r2SCAN predicts that Si on the Cu site at the (112)[1-10] symmetric tilt grain boundary in θ-CuAl2 (replacing Cu at the most open boundary site, coverage of one solute atom per 0.83 nm²) (remark: not checked against measurements) has a segregation energy from a substitutional site in bulk CuAl2 (negative if bound) of 0.27 eV.